tetragonal ordered Al₂CS₀.₅Se₀.₅ (space group I4̄); DFT (PBEsol); calculated min. direct gap: 1.351 eV
tetragonal Al₂GaPAs₂ (space group I4̄m2), -1% [001] uniaxial strain; DFT (PBEsol) (remark: without LO-TO splitting); highest phonon wavenumber at q = 0 (without LO–TO splitting): 413 cm⁻¹
trigonal GeAs₄STe₆ (space group P3̄m1); r²SCAN+rVV10; mean atomic volume: 26.8 Å3/atom
tetragonal GaRh₆Hf (space group P4/mmm); DFT (PBEsol) (remark: without LO-TO splitting); highest phonon wavenumber at q = 0 (without LO–TO splitting): 226 cm⁻¹